DFT (LDA) gives Ag₂InAlTe₂Se₂ (space group P1, #1) a minimum optical phonon frequency ω_min at the Γ point (imaginary modes negative) of 31.56 cm^-1.
PET-OMat-S (machine-learned potential) gives Mg₃Pt₂Au (space group P4/mmm, #123) a minimum optical phonon frequency ω_min at the Γ point (imaginary modes negative) of 57.72 cm^-1.
CHGNet 0.3.0 (machine-learned potential) gives Ca₂Co₃Au (space group R-3m, #166) (+2% biaxial strain in the (10-10) plane) a minimum optical phonon frequency ω_min at the Γ point (imaginary modes negative) of -72.24 cm^-1.
optB88-vdW predicts that cubic CaGeO₃ perovskite (remark: doubtful: the result may have an error that comes from the set-up or the analysis) has a minimum optical phonon frequency ω_min at the Γ point (imaginary modes negative) of -126.6 cm^-1.
hybrid DFT (HSE06) gives Tl₃SO₄F (space group P-43m, #215) a minimum optical phonon frequency ω_min at the Γ point (imaginary modes negative) of -65.58 cm^-1.
DFT (r2SCAN) predicts that AgTlSe (space group Pnma, #62) (-0.8% biaxial strain in the (010) plane) has a minimum optical phonon frequency ω_min at the Γ point (imaginary modes negative) of 22.44 cm^-1.
PET-OMat-S (machine-learned potential) gives Mn₃Fe₂ (space group P4/mmm, #123) a minimum optical phonon frequency ω_min at the Γ point (imaginary modes negative) of 88.28 cm^-1.
DFT-PBEsol predicts that Ta3MoW4 (space group P4/mmm) has a minimum optical phonon frequency ω_min at the Γ point (imaginary modes negative) of 60.32 cm^-1, a ρ_ab (phonon-limited, 300 K) of 3.935 uOhm cm, a phonon-induced electrical resistivity in the c direction at 300 K of 4.984 uOhm cm, a λ_ep of 0.203 and a mean free path of electrons at 300 K of 21.65 nm.
optPBE-vdW predicts that PdAlO2 (space group P63/mmc) has a minimum optical phonon frequency ω_min at the Γ point (imaginary modes negative) of 81.55 cm^-1.
PET-OMat-S (machine-learned potential) predicts that SnGe4C (space group I-4m2) has a minimum optical phonon frequency ω_min at the Γ point (imaginary modes negative) of 52.81 cm^-1.
DFT (r2SCAN) predicts that LiRhF6 (space group R-3) has a minimum optical phonon frequency ω_min at the Γ point (imaginary modes negative) of -836.1 cm^-1.
DFT (r2SCAN) gives InLaYAl (space group F-43m, #216) a minimum optical phonon frequency ω_min at the Γ point (imaginary modes negative) of 124.4 cm^-1.